Simulation summary

Calculations on a lone Cu adatom at a square-microfaceted A step on Os(0001) with RPBE (remark: the same calculation in r2SCAN+rVV10 missed its lab check on metal adatoms) yield an adsorption energy of the adatom attached to the step from the lower terrace, free-atom reference (negative = bound) of -3.628 eV.